## 2H-AlN, pair made of a hafnium-on-aluminum substitution and a zirconium-on-aluminum substitution, charge -1, spin 1/2, about Cs symmetry, nucleus: Al with 4 N at 1.87 to 1.89 Å, 2.82 Å from the atom with the most spin, mean of 2 alike
r2SCAN on HSE06 geometries results
quadrupole coupling eQVzz/h of ²⁷Al: -3.08 MHz
net spin on the atom (in its Voronoi cell): 0.055 electrons